Relaxed structures from a DFT study of an extra O atom in amorphous ZrB2

They can include metastable forms, forms that only their symmetry keeps from distorting, and reference structures, such as a clean host or a free molecule. Many lattices were held, and may come from another functional. Learned potentials proposed many of the starting structures, and made any amorphous part.

A cell of the glass with one added O atom (80 B, 1 O and 40 Zr atoms), relaxed in r2SCAN:
121
Lattice="10.8256 -0.0663 -0.2544 -0.066 10.9308 0.0687 -0.2558 0.0697 11.2073" pbc="T T T"
B 0.087 0.449 0.243
B 10.433 7.387 0.247
B 8.484 7.519 0.2
B 10.399 2.058 0.293
B 3.81 5.759 0.304
B 4.094 8.486 0.298
B 3.211 4.077 0.371
Zr 1.396 5.759 0.405
B 7.674 9.076 0.413
B 3.362 0.524 0.745
B 6.243 3.472 0.662
B 4.855 4.414 0.657
B 7.092 4.906 0.774
B 6.635 1.856 0.884
Zr 1.597 9.2 0.852
Zr 5.7 10.401 1.112
Zr 8.69 0.594 1.153
B 0.373 3.64 1.165
B 3.273 7.127 1.24
Zr 5.97 7.059 1.16
Zr 9.284 5.608 1.399
B 10.593 10.252 1.636
B 9.917 2.898 1.749
B 2.093 3.651 1.713
Zr 4.508 2.384 2.139
B 5.884 4.615 2.076
B 0.285 7.129 2.136
Zr 1.058 1.432 2.35
Zr 8.851 8.65 2.382
B 3.324 0.169 2.467
B 1.992 7.132 2.495
B 6.642 1.171 2.562
Zr 7.808 3.351 2.671
Zr 3.719 5.282 2.835
Zr 3.901 8.545 2.946
B 10.053 6.733 3.21
B 7.338 10.557 3.198
B 2.554 3.075 3.444
B 6.414 8.942 3.351
B 10.126 2.546 3.481
Zr 0.682 4.818 3.488
B 3.061 1.371 3.81
B 5.788 4.002 3.783
Zr 6.774 6.438 3.773
Zr 0.802 8.717 3.934
B 6.169 2.237 3.996
B 7.551 1.168 4.065
B 2.551 10.539 4.076
Zr 9.815 0.225 4.267
B 9.269 5.554 4.347
B 2.559 6.959 4.31
Zr 5.126 10.908 4.283
O 9.689 9.048 4.565
B 8.779 2.287 4.676
B 9.713 3.747 4.712
B 10.63 6.685 4.722
B 4.384 6.869 4.701
B 5.439 8.458 4.845
B 5.13 5.102 5.058
B 3.086 0.54 5.449
Zr 1.268 2.498 5.431
Zr 4.336 2.662 5.47
Zr 7.77 9.014 5.495
B 1.38 10.697 5.514
B 8.208 6.4 5.688
B 1.291 7.027 5.676
Zr 7.394 4.08 5.768
Zr 3.131 8.917 6.029
Zr 2.921 5.276 6.064
B 5.494 9.613 6.353
B 0.279 0.419 6.533
B 9.459 0.041 6.606
B 4.474 0.323 6.554
Zr 10.481 5.399 6.621
Zr 7.032 0.836 6.661
Zr 5.87 6.838 6.722
B 5.222 4.491 6.763
Zr 9.85 2.352 6.942
Zr -0.125 8.804 7.021
B 8.761 7.236 7.068
B 5.928 2.992 7.341
B 8.087 5.712 7.307
B 1.812 7.094 7.412
B 2.548 3.223 7.534
B 3.533 7.125 7.593
B 6.463 9.165 7.655
Zr 2.273 0.718 7.814
B 4.883 1.677 7.759
B 4.217 3.548 7.848
B 8.966 10.068 7.94
B 7.599 2.87 8.012
B 4.694 8.51 7.977
B 1.036 3.791 8.057
B 8.61 4.263 8.114
B 8.218 8.508 8.1
B -0.215 10.944 8.338
B 10.25 3.929 8.677
B 7.468 10.035 8.753
B 6.417 1.98 8.924
B 4.564 6.961 8.859
Zr 6.256 4.827 9.018
B 0.854 6.813 8.986
Zr 5.069 10.678 9.021
Zr 2.945 5.206 9.139
B 0.608 5.095 9.209
Zr 8.876 1.08 9.296
Zr 9.247 6.397 9.328
Zr 2.576 8.588 9.327
Zr 6.364 8.086 9.769
B 0.647 0.232 9.856
Zr 9.406 9.389 10.228
B 2.431 0.35 10.273
Zr 4.373 2.332 10.313
B 0.423 7.819 10.316
Zr 1.151 2.724 10.405
B 4.166 7.081 10.512
B 7.161 10.393 10.458
B 6.642 1.114 10.567
Zr 8.311 3.485 10.73
B 7.4 6.107 10.873
B 3.491 10.168 10.988

A cell of the glass after its guest was taken out (80 B and 40 Zr atoms), relaxed in r2SCAN:
120
Lattice="10.8256 -0.0663 -0.2544 -0.066 10.9308 0.0687 -0.2558 0.0697 11.2073" pbc="T T T"
B 0.1 0.453 0.23
B 8.495 7.52 0.158
B 10.408 2.048 0.3
B 3.786 5.779 0.308
B 10.398 7.412 0.26
B 4.076 8.473 0.314
B 3.188 4.089 0.395
Zr 1.367 5.77 0.422
B 7.657 9.081 0.367
B 6.237 3.491 0.628
B 3.366 0.516 0.741
B 4.828 4.412 0.662
B 7.118 4.914 0.812
B 6.608 1.861 0.862
Zr 1.566 9.203 0.866
Zr 8.664 0.615 1.106
Zr 5.971 7.062 1.147
Zr 5.707 10.387 1.108
B 0.343 3.661 1.201
B 3.234 7.137 1.256
Zr 9.281 5.625 1.449
B 9.893 2.865 1.747
B 10.575 10.289 1.728
B 2.057 3.69 1.752
Zr 4.492 2.391 2.132
B 5.879 4.616 2.067
B 0.24 7.171 2.189
Zr 1.067 1.437 2.341
Zr 8.83 8.681 2.282
B 3.319 0.164 2.464
B 6.628 1.173 2.54
B 1.959 7.15 2.528
Zr 7.805 3.333 2.669
Zr 3.725 5.292 2.834
Zr 3.893 8.546 2.951
B 7.373 10.53 3.205
B 9.933 6.832 3.293
B 6.413 8.93 3.335
B 10.146 2.574 3.482
B 2.545 3.112 3.46
Zr 0.741 5.062 3.655
Zr 6.801 6.43 3.75
B 3.052 1.376 3.814
B 5.792 4 3.777
B 7.566 1.162 4.017
B 6.168 2.223 3.984
Zr 0.776 8.732 3.968
B 2.557 10.525 4.085
Zr 9.837 0.194 4.17
B 9.24 5.511 4.348
B 2.519 6.97 4.333
Zr 5.133 10.901 4.27
B 8.816 2.248 4.661
B 9.733 3.755 4.714
B 4.385 6.874 4.705
B 5.455 8.447 4.829
B 10.366 6.969 4.91
B 5.143 5.102 5.059
B 3.096 0.534 5.438
Zr 1.241 2.525 5.432
Zr 4.336 2.669 5.459
Zr 7.86 8.981 5.452
B 1.387 10.677 5.508
B 8.265 6.37 5.678
B 1.231 7.018 5.699
Zr 7.409 4.066 5.766
Zr 3.154 8.904 6.034
Zr 2.929 5.268 6.065
B 5.534 9.576 6.317
B 4.479 0.333 6.54
B 0.276 0.395 6.508
B 9.399 10.783 6.475
Zr 7.047 0.81 6.642
Zr 10.518 5.357 6.648
Zr 5.931 6.836 6.709
B 5.241 4.495 6.764
Zr 9.837 2.272 6.93
B 8.794 7.237 7.07
B 5.932 2.983 7.334
B 8.139 5.695 7.3
Zr -0.043 8.755 7.253
B 1.839 7.037 7.432
B 2.56 3.223 7.494
B 3.56 7.107 7.589
B 6.505 9.162 7.624
B 4.879 1.67 7.737
Zr 2.248 0.718 7.794
B 4.219 3.56 7.837
B 8.948 10.172 7.908
B 7.589 2.854 7.999
B 4.726 8.494 7.953
B 1.034 3.708 8.076
B 8.63 4.225 8.11
B 8.239 8.533 8.087
B -0.181 0.085 8.244
B 10.257 3.865 8.677
B 7.468 10.069 8.733
B 4.598 6.934 8.846
B 6.39 1.951 8.875
Zr 6.272 4.823 9.019
B 0.877 6.746 9.023
Zr 5.046 10.667 8.996
B 0.609 5.034 9.242
Zr 2.95 5.198 9.151
Zr 8.861 1.139 9.337
Zr 9.263 6.387 9.332
Zr 2.602 8.563 9.345
Zr 6.388 8.085 9.736
B 0.674 0.211 9.857
Zr 9.393 9.411 10.193
B 2.449 0.324 10.252
Zr 4.365 2.337 10.301
B 0.406 7.83 10.3
Zr 1.163 2.709 10.437
B 7.139 10.404 10.425
B 6.596 1.112 10.544
B 4.191 7.064 10.497
Zr 8.385 3.539 10.778
B 7.413 6.101 10.884
B 3.484 10.149 10.996

A cell of the glass with one added O atom (80 B, 1 O and 40 Zr atoms), relaxed in r2SCAN:
121
Lattice="10.8256 -0.0663 -0.2544 -0.066 10.9308 0.0687 -0.2558 0.0697 11.2073" pbc="T T T"
B 0.069 0.399 0.231
B 10.388 1.997 0.233
B 8.488 7.528 0.224
B 3.171 4.065 0.338
B 3.782 5.752 0.31
B 10.414 7.4 0.279
B 4.148 8.524 0.31
Zr 1.354 5.753 0.409
B 7.699 9.087 0.459
B 6.228 3.483 0.647
B 4.814 4.397 0.641
B 3.385 0.54 0.749
B 7.099 4.908 0.79
B 6.629 1.86 0.888
Zr 1.666 9.311 0.861
B 0.333 3.555 1.07
Zr 5.69 10.392 1.132
Zr 8.688 0.592 1.188
B 3.286 7.146 1.21
Zr 5.966 7.052 1.18
Zr 9.257 5.672 1.474
B 2.059 3.606 1.649
B 10.561 10.168 1.61
B 9.888 2.798 1.71
Zr 4.493 2.382 2.131
B 5.831 4.615 2.074
B 0.301 7.045 2.208
Zr 1.045 1.353 2.321
B 1.99 7.263 2.375
B 3.334 0.141 2.462
Zr 8.864 8.563 2.462
B 6.629 1.172 2.563
Zr 7.802 3.391 2.688
Zr 3.631 5.278 2.838
Zr 3.903 8.526 2.971
B 7.326 10.521 3.2
Zr 0.485 4.428 3.348
B 2.515 3.021 3.398
B 10.379 6.477 3.445
B 6.399 8.934 3.37
B 10.026 2.387 3.47
B 3.07 1.356 3.793
B 5.72 3.998 3.782
Zr 6.65 6.431 3.773
B 6.167 2.241 4.006
Zr 0.853 8.739 3.977
B 7.52 1.101 4.064
B 9.031 5.426 4.133
B 2.551 10.541 4.088
Zr 9.805 0.152 4.303
Zr 5.124 10.917 4.284
B 2.584 7.084 4.425
O 9.716 8.933 4.561
B 8.702 2.2 4.709
B 9.586 3.673 4.669
B 0.983 6.32 4.658
B 4.347 6.868 4.735
B 5.428 8.486 4.878
B 5.059 5.107 5.093
B 3.095 0.565 5.446
Zr 1.279 2.421 5.409
Zr 4.307 2.685 5.462
Zr 7.775 9.007 5.498
B 1.385 10.727 5.531
B 8.17 6.401 5.626
Zr 7.337 4.087 5.77
B 1.39 7.305 5.895
Zr 2.797 5.338 6.085
Zr 3.175 8.988 6.096
B 5.541 9.648 6.343
Zr 10.418 5.516 6.362
B 9.451 0.05 6.631
B 4.493 0.348 6.551
B 0.273 0.428 6.559
Zr 7.039 0.884 6.633
Zr 5.869 6.845 6.747
B 5.16 4.498 6.792
Zr 9.855 2.398 6.935
B 8.771 7.237 7.001
Zr -0.107 8.857 7.088
B 8.041 5.735 7.289
B 5.899 3.005 7.357
B 1.871 7.207 7.53
B 2.472 3.208 7.606
B 3.573 7.176 7.646
B 6.467 9.156 7.67
Zr 2.297 0.737 7.808
B 4.889 1.674 7.764
B 4.176 3.514 7.871
B 1.015 3.991 7.942
B 7.602 2.896 8.028
B 4.725 8.518 8.025
B 8.962 10.074 7.963
B 8.596 4.305 8.065
B 8.223 8.503 8.089
B -0.161 0.059 8.283
B 10.25 4.069 8.564
B 7.47 10.027 8.77
B 6.421 1.993 8.929
B 4.58 6.968 8.912
Zr 6.242 4.833 9.03
B 0.884 6.922 9.048
Zr 5.107 10.692 9.029
B 0.59 5.241 9.107
Zr 2.969 5.216 9.153
Zr 8.841 1.083 9.294
Zr 9.253 6.407 9.288
Zr 2.613 8.637 9.363
B 0.672 0.193 9.848
Zr 6.371 8.092 9.807
Zr 9.407 9.386 10.245
B 2.43 0.369 10.27
Zr 4.351 2.325 10.307
Zr 1.104 2.772 10.265
B 0.416 7.859 10.387
B 7.169 10.389 10.485
B 6.639 1.114 10.581
B 4.16 7.095 10.552
Zr 8.328 3.516 10.727
B 7.404 6.118 10.885
B 3.531 10.217 10.976

A cell of the glass after its guest was taken out (80 B and 40 Zr atoms), relaxed in r2SCAN:
120
Lattice="10.8256 -0.0663 -0.2544 -0.066 10.9308 0.0687 -0.2558 0.0697 11.2073" pbc="T T T"
B 0.104 0.45 0.234
B 8.495 7.525 0.158
B 10.417 2.044 0.303
B 3.787 5.778 0.305
B 10.399 7.414 0.258
B 4.077 8.469 0.311
B 3.19 4.088 0.392
Zr 1.366 5.768 0.422
B 7.662 9.088 0.368
B 6.241 3.486 0.619
B 3.368 0.511 0.745
B 4.832 4.412 0.657
B 7.117 4.91 0.8
B 6.607 1.857 0.86
Zr 1.568 9.204 0.867
Zr 8.664 0.612 1.102
Zr 5.972 7.058 1.145
Zr 5.706 10.385 1.11
B 0.351 3.658 1.203
B 3.235 7.133 1.257
Zr 9.279 5.63 1.449
B 10.578 10.287 1.737
B 9.902 2.863 1.752
B 2.061 3.691 1.752
Zr 4.496 2.392 2.132
B 5.879 4.616 2.064
B 0.242 7.172 2.186
Zr 1.073 1.438 2.342
Zr 8.825 8.678 2.289
B 3.325 0.165 2.465
B 6.63 1.172 2.539
B 1.96 7.147 2.526
Zr 7.806 3.334 2.665
Zr 3.726 5.291 2.837
Zr 3.895 8.541 2.951
B 7.372 10.531 3.206
B 9.942 6.832 3.289
B 6.412 8.928 3.336
B 10.147 2.572 3.485
B 2.549 3.112 3.464
Zr 0.738 5.053 3.65
B 3.055 1.377 3.816
B 5.792 3.998 3.777
Zr 6.788 6.426 3.752
B 7.564 1.161 4.018
B 6.169 2.223 3.983
Zr 0.779 8.732 3.966
B 2.558 10.526 4.084
Zr 9.838 0.194 4.167
B 9.235 5.517 4.343
B 2.518 6.965 4.336
Zr 5.134 10.9 4.272
B 8.816 2.247 4.659
B 9.731 3.756 4.714
B 4.381 6.869 4.707
B 5.452 8.444 4.83
B 10.366 6.976 4.906
B 5.138 5.098 5.064
B 3.096 0.532 5.439
Zr 1.24 2.526 5.439
Zr 7.857 8.978 5.448
Zr 4.339 2.666 5.463
B 1.386 10.672 5.511
B 8.254 6.368 5.677
B 1.232 7.017 5.698
Zr 7.405 4.063 5.766
Zr 3.153 8.907 6.033
Zr 2.916 5.253 6.071
B 5.53 9.567 6.32
B 4.479 0.333 6.539
B 0.273 0.391 6.508
B 9.393 10.782 6.468
Zr 7.051 0.809 6.646
Zr 10.505 5.36 6.64
Zr 5.93 6.834 6.712
B 5.237 4.495 6.77
Zr 9.837 2.272 6.932
B 8.791 7.241 7.064
Zr -0.048 8.757 7.241
B 5.93 2.982 7.343
B 8.133 5.698 7.3
B 1.837 7.043 7.431
B 2.568 3.193 7.549
B 3.558 7.106 7.586
B 6.506 9.162 7.624
B 4.886 1.66 7.734
Zr 2.244 0.695 7.795
B 4.223 3.567 7.844
B 4.729 8.499 7.947
B 8.947 10.182 7.908
B 7.587 2.856 8.005
B 1.039 3.736 8.053
B 8.626 4.229 8.11
B 8.237 8.537 8.084
B -0.183 0.084 8.248
B 10.256 3.874 8.676
B 7.469 10.073 8.732
B 4.599 6.94 8.844
B 6.387 1.94 8.87
Zr 6.273 4.823 9.032
B 0.876 6.758 9.022
Zr 5.043 10.664 9
Zr 2.951 5.208 9.149
B 0.608 5.048 9.229
Zr 8.864 1.148 9.345
Zr 9.263 6.393 9.329
Zr 2.601 8.563 9.344
Zr 6.391 8.087 9.736
B 0.678 0.213 9.859
Zr 9.394 9.415 10.19
B 2.449 0.325 10.256
Zr 4.35 2.336 10.294
B 0.407 7.833 10.304
Zr 1.153 2.721 10.412
B 7.137 10.405 10.425
B 6.586 1.108 10.542
B 4.191 7.067 10.495
Zr 8.424 3.555 10.78
B 7.414 6.106 10.881
B 3.483 10.147 10.997

A cell of the glass after its guest was taken out (80 B and 40 Zr atoms), relaxed in r2SCAN:
120
Lattice="10.8256 -0.0663 -0.2544 -0.066 10.9308 0.0687 -0.2558 0.0697 11.2073" pbc="T T T"
B 0.073 0.388 0.235
B 10.412 1.996 0.23
B 8.477 7.533 0.195
B 3.169 4.079 0.341
B 3.778 5.767 0.311
B 10.399 7.42 0.264
B 4.138 8.502 0.325
Zr 1.343 5.774 0.405
B 7.675 9.098 0.433
B 6.229 3.474 0.623
B 4.82 4.408 0.636
B 3.388 0.522 0.755
B 7.088 4.902 0.768
B 6.601 1.85 0.886
Zr 1.633 9.286 0.873
B 0.368 3.548 1.087
Zr 5.693 10.38 1.143
Zr 8.674 0.621 1.168
Zr 5.96 7.041 1.176
B 3.26 7.146 1.229
Zr 9.239 5.688 1.466
B 9.902 2.805 1.711
B 2.067 3.628 1.667
B 10.55 10.206 1.688
Zr 4.49 2.39 2.127
B 5.838 4.614 2.068
B 0.277 7.08 2.196
Zr 1.064 1.367 2.308
B 1.967 7.252 2.41
Zr 8.834 8.582 2.386
B 3.336 0.144 2.466
B 6.618 1.179 2.554
Zr 7.812 3.385 2.679
Zr 3.644 5.286 2.845
Zr 3.889 8.527 2.98
B 7.362 10.493 3.215
B 2.519 3.046 3.424
Zr 0.471 4.487 3.352
B 6.395 8.924 3.362
B 10.046 2.4 3.469
B 10.313 6.583 3.474
B 3.069 1.363 3.801
B 5.729 3.997 3.775
Zr 6.66 6.434 3.77
B 7.537 1.094 4.029
B 6.171 2.231 3.998
Zr 0.818 8.74 4.013
B 9.015 5.4 4.142
B 2.554 10.536 4.09
Zr 9.831 0.124 4.221
Zr 5.131 10.908 4.284
B 2.564 7.08 4.422
B 8.727 2.168 4.694
B 9.59 3.663 4.666
B 0.949 6.359 4.694
B 4.339 6.871 4.739
B 5.441 8.47 4.867
B 5.067 5.109 5.09
B 3.099 0.566 5.445
Zr 1.26 2.432 5.41
Zr 4.314 2.687 5.455
Zr 7.835 8.981 5.478
B 1.394 10.721 5.529
B 8.184 6.397 5.627
Zr 7.346 4.082 5.773
B 1.356 7.333 5.946
Zr 2.789 5.315 6.081
Zr 3.186 8.984 6.104
B 5.563 9.6 6.324
Zr 10.426 5.529 6.378
B 0.27 0.42 6.538
B 4.492 0.357 6.546
B 9.414 10.784 6.535
Zr 7.049 0.859 6.633
Zr 5.897 6.845 6.737
B 5.164 4.504 6.79
Zr 9.837 2.344 6.939
B 8.786 7.269 6.999
B 8.064 5.745 7.288
B 5.898 3.003 7.367
Zr -0.03 8.822 7.438
B 3.6 7.15 7.637
B 1.905 7.155 7.554
B 4.889 1.666 7.744
B 2.476 3.175 7.659
B 6.495 9.163 7.656
Zr 2.274 0.709 7.803
B 4.17 3.548 7.851
B 1 3.97 7.921
B 10.628 0.109 8.012
B 7.586 2.894 8.03
B 4.752 8.516 8
B 8.923 10.197 7.955
B 8.595 4.296 8.052
B 8.225 8.543 8.098
B 10.24 4.043 8.558
B 7.455 10.071 8.764
B 6.386 1.979 8.903
B 4.616 6.948 8.897
Zr 5.075 10.688 9.023
Zr 6.241 4.831 9.057
B 0.58 5.208 9.117
B 0.921 6.871 9.078
Zr 2.965 5.233 9.155
Zr 8.806 1.142 9.348
Zr 9.263 6.419 9.294
Zr 2.66 8.6 9.383
B 0.702 0.116 9.841
Zr 6.382 8.1 9.787
Zr 1.099 2.778 10.235
Zr 9.364 9.416 10.249
B 2.437 0.322 10.265
Zr 4.307 2.335 10.281
B 0.391 7.898 10.331
B 4.19 7.085 10.54
B 7.133 10.405 10.471
B 6.589 1.116 10.577
Zr 8.431 3.577 10.738
B 7.406 6.121 10.875
B 3.526 10.187 10.998

A cell of the glass with one added O atom (80 B, 1 O and 40 Zr atoms), relaxed in r2SCAN:
121
Lattice="11.0533 -0.38 -0.2934 -0.3761 11.1121 -0.1109 -0.2906 -0.1095 11.0162" pbc="T T T"
Zr 6.437 5.184 -0.125
B 1.497 8.848 -0.1
B 6.16 10.42 -0.148
B 10.021 1.324 0.01
Zr 7.374 8.219 -0.025
B 8.957 6.101 0.09
B 1.758 10.422 0.2
Zr 3.917 9.258 0.304
B 0.079 3.043 0.384
B 10.262 10.709 0.363
B 3.31 0.471 0.511
B 9.694 9.11 0.467
B 2.013 7.379 0.602
B 1.806 3.191 0.799
Zr 0.202 5.352 1.019
B 9.65 7.379 1.035
Zr 8.859 3.354 1.134
B 2.934 1.952 1.211
O 6.54 6.788 1.232
Zr 5.472 1.167 1.413
Zr 8.401 0.22 1.534
B 6.012 9.855 1.506
B 3.287 7.507 1.97
B 2.128 6.243 2.083
B 6.69 3.77 2.182
B 5.216 4.658 2.339
Zr 0.974 8.609 2.296
Zr 0.248 1.833 2.397
B 3.893 5.921 2.358
Zr 8.066 6.04 2.436
B 10.344 6.653 2.473
B 4.654 10.095 2.619
Zr 5.539 7.805 2.729
B 7.461 2.342 2.832
Zr 2.798 3.779 2.945
B 3.358 8.943 3.023
Zr 9.163 9.15 3.008
Zr 2.995 0.21 3.083
B 10.248 5.054 3.082
B 6.286 10.21 3.24
B 9.129 1.977 3.328
B 0.782 6.304 3.31
B 10.382 3.311 3.386
B 5.391 0.348 3.792
B 9.745 0.366 3.771
B 4.657 5.369 3.788
B 7.567 7.509 4.03
Zr 5.439 2.946 4.085
B 0.9 3.209 4.139
B 0.385 0.298 4.39
B 1.583 1.699 4.374
Zr 2.897 6.803 4.55
B 6.838 9.029 4.454
B 2.195 9.231 4.457
B 0.523 9.799 4.567
B 3.275 2.012 4.741
Zr 8.355 3.974 4.662
Zr 10.394 7.234 4.817
Zr 7.503 0.709 5.053
B 4.557 0.842 5.238
Zr 4.523 9.573 5.152
B 8.144 6.514 5.349
B 8.189 8.327 5.345
B 2.084 3.155 5.448
B 4.379 4.918 5.44
Zr 10.587 1.816 5.51
Zr 0.451 5 5.52
Zr 5.929 6.994 5.76
B 5.887 4.372 6.017
Zr 2.31 0.18 6.067
B 7.011 9.353 6.146
B 6.759 2.918 6.188
B 2.793 4.725 6.245
B 9.266 5.593 6.197
B 2.498 8.722 6.192
Zr 9.913 10.081 6.171
B 0.88 9.09 6.363
B 8.423 2.561 6.697
B 9.617 3.915 6.732
B 4.868 0.257 6.867
Zr 4.386 2.661 6.926
B 10.405 6.383 7.121
B 3.711 7.943 7.091
B 8.97 0.909 7.245
B 7.527 10.575 7.183
Zr 8.357 7.855 7.629
B -0.182 8.426 7.623
Zr 1.661 6.678 7.702
Zr 7.479 4.723 7.775
B 1.065 0.856 7.887
B 10.582 0.894 7.873
Zr 1.608 3.433 7.969
B -0.264 5.182 8.049
Zr 4.453 5.542 7.967
Zr 6.744 1.449 8.268
Zr 5.468 9.304 8.321
B 2.629 1.142 8.406
B 4.28 0.478 8.459
B 10.297 9.094 8.556
Zr 1.764 9.667 8.634
B 6.421 6.823 8.909
Zr 9.757 2.808 8.969
B 3.523 7.684 8.972
B 5.813 3.44 9.162
Zr 8.568 10.582 9.34
B 0.612 5.058 9.486
B 7.967 6.301 9.555
Zr 10.499 6.977 9.667
B 4.96 7.142 9.729
B 7.543 3.314 9.814
B 2.041 7.635 9.918
B 5.038 0.086 9.999
B 8.483 4.726 10.024
Zr 3.798 2.477 10.071
Zr 0.927 1.132 10.318
B 8.083 1.642 10.341
B 1.003 3.657 10.318
B 6.676 0.745 10.549
B -0.209 9.848 10.521
B 6.249 2.477 10.589
Zr 2.785 5.486 10.711

A cell of the glass with one added O atom (80 B, 1 O and 40 Zr atoms), relaxed in r2SCAN:
121
Lattice="11.0533 -0.38 -0.2934 -0.3761 11.1121 -0.1109 -0.2906 -0.1095 11.0162" pbc="T T T"
B 6.14 10.381 -0.187
Zr 6.468 5.116 -0.097
B 1.499 8.846 -0.126
B 10.043 1.281 -0.016
Zr 7.458 8.172 0.041
B 8.841 6.091 0.15
B 1.758 10.417 0.184
Zr 3.921 9.219 0.289
B 10.289 10.673 0.338
B 0.087 3.015 0.372
B 9.749 9.059 0.438
B 3.314 0.468 0.476
B 1.969 7.364 0.587
B 1.815 3.18 0.78
B 9.799 7.303 0.948
Zr 0.172 5.33 1.033
Zr 8.854 3.284 1.096
B 2.961 1.956 1.183
Zr 5.493 1.195 1.358
Zr 8.401 0.231 1.506
B 5.959 9.921 1.463
B 3.202 7.499 1.944
B 2.062 6.229 2.097
O 7.498 7.929 2.153
B 6.839 3.822 2.294
Zr 0.959 8.619 2.292
Zr 0.261 1.809 2.382
B 3.789 5.924 2.357
B 5.648 5.045 2.505
Zr 8.068 6.041 2.496
B 10.312 6.683 2.48
Zr 5.453 7.678 2.588
B 4.653 10.075 2.57
B 7.486 2.291 2.818
Zr 2.827 3.761 2.923
Zr 3.018 0.223 3.042
B 3.34 8.935 2.972
Zr 9.074 9.123 2.976
B 10.239 5.056 3.096
B 6.3 10.167 3.187
B 9.164 1.955 3.321
B 0.747 6.31 3.301
B 10.39 3.307 3.357
B 5.405 0.346 3.714
B 9.777 0.339 3.753
B 4.623 5.411 3.767
Zr 5.458 2.986 4.035
B 0.912 3.209 4.094
B 1.604 1.693 4.343
B 0.419 0.282 4.369
B 6.833 8.979 4.373
B 2.219 9.223 4.474
Zr 2.878 6.8 4.557
B 0.566 9.796 4.589
B 3.28 2.002 4.71
Zr 8.339 3.966 4.655
Zr 10.422 7.22 4.82
Zr 7.526 0.719 4.956
Zr 4.591 9.558 5.047
B 4.554 0.873 5.13
B 8.1 8.108 5.058
B 8.169 6.399 5.333
B 2.083 3.132 5.426
B 4.368 4.874 5.405
Zr 10.63 1.802 5.51
Zr 0.467 4.975 5.512
Zr 5.949 6.865 5.587
B 5.886 4.354 6.002
Zr 2.409 0.161 6.079
B 6.916 9.222 6.103
Zr 9.933 10.049 6.124
B 6.759 2.888 6.163
B 2.81 4.696 6.221
B 9.285 5.541 6.227
B 2.576 8.693 6.205
B 0.94 9.074 6.326
B 6.037 10.59 6.64
B 8.438 2.521 6.675
B 9.627 3.868 6.717
B 4.977 0.269 6.797
Zr 4.399 2.664 6.896
B 10.442 6.362 7.1
B 3.765 7.843 7.07
B 9.011 0.872 7.209
B 7.603 10.483 7.153
Zr 8.358 7.778 7.556
B -0.159 8.394 7.579
Zr 1.685 6.647 7.698
B 1.062 0.847 7.832
Zr 7.479 4.669 7.778
B 10.587 0.836 7.851
Zr 1.632 3.426 7.948
B -0.24 5.155 8.016
Zr 4.5 5.527 7.98
Zr 6.768 1.372 8.207
B 4.229 0.485 8.409
B 2.612 1.122 8.378
Zr 5.481 9.087 8.375
B 10.301 9.042 8.511
Zr 1.779 9.645 8.608
Zr 9.773 2.779 8.952
B 6.447 6.776 8.974
B 5.837 3.426 9.143
B 3.542 7.592 9.055
Zr 8.612 10.521 9.328
B 0.615 5.034 9.466
B 7.988 6.266 9.547
Zr 10.518 6.931 9.642
B 7.569 3.28 9.8
B 5.014 0.049 9.948
B 5.002 7.079 9.863
B 2.033 7.618 9.909
Zr 3.795 2.471 10.034
B 8.49 4.693 10.049
Zr 0.944 1.118 10.284
B 8.102 1.591 10.307
B 0.994 3.631 10.299
B 6.678 0.693 10.485
B 6.256 2.422 10.522
B -0.202 9.816 10.472
Zr 2.766 5.472 10.725
